Calculations on a S dopant on a Se site (SSe) (site 2 of 4) in Mo$_{3}$TiSe$_{4}$Te$_{4}$ in P3m1, #156 (1-in-12 replacement) with DFT-LDA yield a theoretical HOMO-LUMO energy gap ΔE$_{HL}$ of 0.000 eV. With HSE06 hybrid DFT, we obtain for Zn substituting for Ag in AgAuS2 in P-1 (1 in 9) (remark: doubtful: a missing or small moment may come from starting with too little spin, or none) a theoretical HOMO-LUMO energy gap ΔE$_{HL}$ of 0.000 eV.